Q: What does HSE06-D3(BJ)//r2SCAN+rVV10 with a ωB97M-V cluster correction give for the etch step (*O)2SiF2 + Cl(g) → (*O)SiClF2 + *O• (Cl• breaking the Si-O back bond, from the Si side) on α-quartz SiO₂(0001) carrying 9.7 F per nm² (1.44 nm² cell) (remark: r2SCAN+rVV10 missed its lab check on barriers; semilocal DFT tends to lower or remove radicals' barriers)?
A: The activation barrier (from the adsorbed state) is 1.76 eV, the reverse barrier is 0.36 eV and the overall barrier (largest rise from any state to a later one) is 1.76 eV.

Q: What does r2SCAN+rVV10 give for the reaction B(CH3)3(g) → B(CH3)2* + CH3* (dissociative adsorption; B(CH3)2 goes to the Ge rest atom and CH3 to the Ge adatom) at an adatom and the nearest rest atom (bare Ge and bare Ge) on adatom-reconstructed clean Ge(111)-2×2 (1.66 nm² cell) (remark: this method missed its lab check on barriers)?
A: The activation barrier (from the adsorbed state) is 1.03 eV, the transition-state energy (relative to the separated reactants) is 0.58 eV, the reverse barrier is 1.20 eV and the overall barrier (largest rise from any state to a later one) is 1.03 eV.